Calculated properties

[r²SCAN+rVV10 shifted to the HSE06 gap] YBrCl2 in C2/m: refractive index at 589 nm at 17° to the c axis = 1.78, RI at 589 nm (vibration direction 36° from a) = 1.82, b-axis refractive index at 589 nm = 1.83
[r²SCAN+rVV10 shifted to the HSE06 gap] lithium propionate in P21/c: RI at 589 nm (vibration direction 35° from a) = 1.48, refractive index at 589 nm at 38° to the c axis = 1.55, b-axis refractive index at 589 nm = 1.58
[r²SCAN+rVV10 shifted to the HSE06 gap] Ba5As2PO in Cmc21: refractive index n along [100] at λ = 589 nm = 3.27, b-axis refractive index at 589 nm = 3.13, RI at 589 nm (along c) = 2.83
[r²SCAN shifted to the HSE06 gap with spin–orbit coupling] BaBiMgF7 in P21/c: RI at 589 nm (vibration direction 12° from a) = 1.63, refractive index at 589 nm at 16° to the c axis = 1.65, b-axis refractive index at 589 nm = 1.66
[r²SCAN shifted to the HSE06 gap] LiEu4(CN2)3I3 in P63/mmc: RI at 589 nm (polarization ⊥ c) = 2.26, RI at 589 nm (along c) = 2.14
[r²SCAN+rVV10 shifted to the HSE06 gap] KLaPuBr6 in P-31c: RI at 589 nm (polarization ⊥ c) = 1.92, RI at 589 nm (along c) = 1.79
[r²SCAN shifted to the HSE06 gap] SrNpVO6 in P312: RI at 589 nm (polarization ⊥ c) = 2.54, RI at 589 nm (along c) = 1.98
[r²SCAN shifted to the HSE06 gap] NaErSe2 in R-3m: RI at 589 nm (polarization ⊥ c) = 2.52, RI at 589 nm (along c) = 2.35